DFT results

With r2SCAN+rVV10, we obtain for initially bare Al(110), after adsorbing 17.8 Br per nm² (0.90 nm² cell) (remark: a rebuilt layer, which a real surface needn't reach) a broken backbonds per supercell of 26. With detailed balance with unit sticking on RPBE//rev-vdW-DF2, we obtain for the CH2CHCCH adsorbate on a Ni/Si-terminated NiSi(010) slab (bulk axes b < a < c) (remark: the same calculation in rev-vdW-DF2 missed its lab check on binding energies) a desorption rate constant at 200 °C, log10(k/s⁻¹) of -4.0, a desorption rate constant at 300 °C, log10(k/s⁻¹) of 0.1 and a desorption rate constant at 400 °C, log10(k/s⁻¹) of 3.0. Calculations on Ge at the Al position (GeAl) in aluminium nitride (AlN) (net spin 0 μB at charge +1 and 1 μB at charge 0) with HISS (remark: one charge is never the lowest (negative U); such values missed their lab check) yield a ΔE_rel at q = +1, initial geometry q = 0 of 1.72 eV, a Huang-Rhys parameter for charge state +1, from the relaxed geometry of charge state 0 of 33, an effective phonon frequency ħΩ for charge state +1 in the +1/0 configuration coordinate diagram of 48 meV, an effective phonon frequency ħΩ for charge state 0 in the +1/0 configuration coordinate diagram of 45 meV and an emission FWHM at 0 K for hole capture in charge state 0 of 0.71 eV. Calculations on C in place of one Sc atom 4.9 Å below the Al/Sc-terminated Al3Sc(111) surface (C relaxes off the site) with RPBE on rescaled rev-vdW-DF2 geometries (remark: the same calculation in rev-vdW-DF2 missed its lab check on pure metals) yield an E_sub (C from CH4(g) − 2 H2(g), Sc to Sc(s)) of 4.83 eV. Calculations on the reaction PhSH → SH* + C6H5* (PhSH = benzenethiol) on bare Cu(111) (0.88 nm² cell) with r2SCAN+rVV10 yield a C–S separation at the saddle point for the bond that breaks of 2.17 Å and a lower bound on ν_imag of the transition state of 318 cm^-1. With RPBE, we obtain for substitutional vanadium in hcp cobalt metal (remark: this method missed its lab check) a relaxation volume of 1.1 Å3, a formation energy sensitivity to equibiaxial tensile strain in the (001) plane, ∂E_form/∂ε of -29 meV/% and a strain derivative of the defect formation energy under uniaxial tension along [100] of -8 meV/%. Calculations on the etch step (*O)2Si(OH)2 + HCl(g) → (*O)SiCl(OH)2 + *OH (HCl breaking the Si-O back bond) on amorphous SiO2 surface with an OH density of 4.1 nm⁻² (at a site where one Si atom starts bonded to O at 1.60, O at 1.63, O at 1.64, O at 1.64 Å, 1.45 nm² cell) with transition-state theory on ωB97M-V//r2SCAN+rVV10 with a CCSD(T) cluster correction (remark: r2SCAN+rVV10 missed its lab check on barriers; one patch of a glass that a learned potential made; one site of one small amorphous model; the surface is metastable, as it has a lower form) yield a log10 of the rate per empty site in s⁻¹ for gas-phase reactant at 1 Torr crossing the barrier at 25 °C of -21.1, a log10 of the rate per empty site in s⁻¹ for gas-phase reactant at 1 Torr crossing the barrier at 250 °C of -11.0, a log10 of the rate per empty site in s⁻¹ for gas-phase reactant at 1 Torr crossing the barrier at 600 °C of -5.6, a log10 of the surface reaction rate constant in s⁻¹ at 25 °C, from the adsorbed state of -16.2, a log10 of the surface reaction rate constant in s⁻¹ at 250 °C, from the adsorbed state of -4.3 and a log10 of the surface reaction rate constant in s⁻¹ at 600 °C, from the adsorbed state of 2.0. With PBEsol on HSE06 geometries, we obtain for the P vacancy (VP) in indium monophosphide (InP) (charge +2, spin 1/2, about C3v symmetry, nucleus: P with 4 In at 2.55 to 2.56 Å, 6.27 Å from the atom with the most spin, mean of 6 alike) (remark: this charge is never the stable one) a local spin population from Voronoi analysis of 0.004 electrons. Calculations on Si at the Σ11 symmetric tilt grain boundary of bcc Mo with boundary plane (332) and tilt axis [1-10] (one solute atom per 0.93 nm²) with RPBE (remark: only its sign in r2SCAN was checked against measurements) yield a free-surface minus interface segregation energy per solute atom (Rice-Wang, negative = embrittling), with the most stable site on either fracture surface of -0.68 eV. Calculations on a polar o-phase (Pca21) Hf0.5Zr0.5O2 (101) film with 7 layers of metal ions and vacuum on both sides (polar axis c, Hf and Zr in alternate planes, bare) with r2SCAN+rVV10 (remark: not checked against measurements) yield a vertical distance from cation layer 1 to cation layer 2, counted from the surface with positive bound charge of 1.360 Å, a vertical distance from cation layer 2 to cation layer 3, counted from the surface with positive bound charge of 2.043 Å, a vertical distance from cation layer 3 to cation layer 4, counted from the surface with positive bound charge of 1.732 Å, a vertical distance from cation layer 4 to cation layer 5, counted from the surface with positive bound charge of 1.877 Å, a vertical distance from cation layer 5 to cation layer 6, counted from the surface with positive bound charge of 1.928 Å and a vertical distance from cation layer 6 to cation layer 7, counted from the surface with positive bound charge of 1.604 Å. Calculations on an As–Pt defect pair (AsSi–PtSi) in elemental silicon (Si) (charge -1, spin 1, about C3v symmetry, nucleus: Pt with 3 Si at 2.31 Å and 1 As at 2.42 Å, part of the defect and with the most spin) with r2SCAN on HSE06 geometries (remark: transition-metal guests' couplings missed their lab check; the ground state is unsure; sensitive to the k-mesh; the orbital term is left out, and may be large; in a test radical the isotropic part was over 25% off the all-electron value) yield an axial hyperfine parameter b for platinum-195 (defined by A∥ = a + 2b) of -132 MHz. Calculations on gaseous Zn(NCO) (name: (isocyanato)zinc) with ωB97X-D3(BJ) yield an ω_harm (mode 1 of 6, numbered by increasing wavenumber) of 63 cm^-1, an ω_harm (mode 2 of 6, numbered by increasing wavenumber) of 438 cm^-1, an ω_harm (mode 3 of 6, numbered by increasing wavenumber) of 653 cm^-1, an ω_harm (mode 4 of 6, numbered by increasing wavenumber) of 667 cm^-1, an ω_harm (mode 5 of 6, numbered by increasing wavenumber) of 1435 cm^-1 and an ω_harm (mode 6 of 6, numbered by increasing wavenumber) of 2331 cm^-1.